DFT results

Tl2CrF6 (P-3m1) was studied in r2SCAN+U shifted to the HSE06 gap, where its theoretical absorption onset energy minus bandgap equals 0.13 eV, its lowest photon energy with direct absorption coefficient α_dir ≥ 10 μm⁻¹ equals 4.60 eV, its direct absorption coefficient at 589 nm equals 0.00 per μm and its theoretical maximum power conversion efficiency of a 0.5 μm thick solar cell from direct absorption equals 7.9 %.
CaNiGeH (P4/nmm) was studied in r2SCAN, where its worst-axis ρ0λ equals 168 ×10⁻¹⁶ Ω m².
Within r2SCAN, VNiB (Cmcm) is found to have a 3d-projected electron count per V site in the occupied bands of 3.9, an occupied V 3d band centre relative to EF of -2.68 eV, a 3d-projected electron count per Ni site in the occupied bands of 8.8, an occupied Ni 3d band centre relative to EF of -2.13 eV, a 2p-projected electron count per B site in the occupied bands of 2.7 and an occupied B 2p band centre relative to EF of -4.95 eV.
LuPdAs (P-62m) was studied in r2SCAN, where its bulk modulus B equals 119 GPa.